Compound; Space group; Theory; Enthalpy of formation [eV/atom]
NaTiHg intermetallic; No. 57; r2SCAN; -0.14
NaBi2VO6 (sodium bismuth vanadium oxide); No. 9; r2SCAN+rVV10; -1.94